First-principles data

| crystal | symmetry | system | functional | Hf QTAIM charge (single atom, 2.2 Å from the defect centre, lower-valued of 2 site types there) [e] | Bader charge of one Hf atom 2.2 Å from the defect center (higher value of the 2 types at that distance) [e] | Bader charge of one Hf atom 2.4 Å from the defect center [e] | Bader charge of one O atom 2.6 Å from the defect center [e] | O QTAIM charge (single atom, 2.7 Å from the defect centre, lower-valued of 2 site types there) [e] | Bader charge of one O atom 2.7 Å from the defect center (higher value of the 2 types at that distance) [e] |
|---|---|---|---|---|---|---|---|---|---|
| monoclinic HfO2 | #14 | (S_O + Cu_i) complex, -1 charge state, on the oxygen site with 3 hafnium neighbors between 2.04 and 2.14 Å | r2SCAN | 2.38 | 2.50 | 2.57 | -1.31 | -1.36 | -1.30 |